Computed values

bare TiN(100) slab, reaction EtI → I* + C2H5* (EtI = iodoethane), 1.16 nm² cell, gas at 10 Pa
functional: transition-state theory on r2SCAN+rVV10
remark: this method missed its lab check on sticking probabilities; no saddle was found; the product can fall back, so it assumes a further step that takes 1 s
log10 of the net rate per site in s⁻¹, ignoring competing reactions (150 °C): 4.3
log10 of the net rate per site in s⁻¹, ignoring competing reactions (250 °C): 4.3
log10 of the net rate per site in s⁻¹, ignoring competing reactions (350 °C): 4.2
log10 of the net rate per site in s⁻¹, ignoring competing reactions (450 °C): 2.9

clean tungsten (110) surface, reaction C6H6N* + H2O → aniline + OH* at a full inhibitor layer of aniline (bound by aniline → C6H6N* + ½ H2; 2.7 per nm²), 1.48 nm² cell, gas at 10 Pa
functional: transition-state theory on rev-vdW-DF2//r2SCAN+rVV10
remark: r2SCAN+rVV10 missed its lab check on layers' densities and losses; the loss may only thin the layer
log10 of the net rate per site in s⁻¹, ignoring competing reactions (150 °C): -11.8
log10 of the net rate per site in s⁻¹, ignoring competing reactions (250 °C): -8.2
log10 of the net rate per site in s⁻¹, ignoring competing reactions (350 °C): -5.7
log10 of the net rate per site in s⁻¹, ignoring competing reactions (450 °C): -3.9

amorphous SiO2 with 4.1 OH/nm², reaction O-[C3H9Si]* + Al(iBu)3 → O-Al(iBu)2* + [C3H9Si]iBu (Al(iBu)3 = triisobutylaluminium) at a full inhibitor layer of (dimethylamino)trimethylsilane (bound by SiMe3(NMe2) + H* → SiC3H9* + C2H7N; 2.8 per nm²), 1.45 nm² cell, gas at 10 Pa
functional: transition-state theory on r2SCAN+rVV10
remark: not checked against measurements; from a constrained structure, not a true saddle; one patch of a glass that a learned potential made; the slab has a lower form; with estimated vibrations
log10 of the net rate per site in s⁻¹, ignoring competing reactions (150 °C): -22.6
log10 of the net rate per site in s⁻¹, ignoring competing reactions (250 °C): -19.0
log10 of the net rate per site in s⁻¹, ignoring competing reactions (350 °C): -16.5

amorphous HfO2 with 6.7 OH/nm², reaction O-H* + HfCpCl3 → O-Hf(C5H5)Cl2* + HCl (HfCpCl3 = trichloro(cyclopentadienyl)hafnium) at a full inhibitor layer of acetylacetone (enol) (bound by Hacac + OH* → C5H7O2* + H2O; 3.3 per nm²), less one molecule per cell,, 1.19 nm² cell, gas at 10 Pa
functional: transition-state theory on HSE06-D3(BJ)//r2SCAN+rVV10
remark: not checked against measurements; from a constrained structure, not a true saddle; one patch of a glass that a learned potential made; the inhibitors move aside, over an unknown barrier; the true top may be higher; with estimated vibrations
log10 of the net rate per site in s⁻¹, ignoring competing reactions (150 °C): -6.2
log10 of the net rate per site in s⁻¹, ignoring competing reactions (250 °C): -5.6
log10 of the net rate per site in s⁻¹, ignoring competing reactions (350 °C): -5.1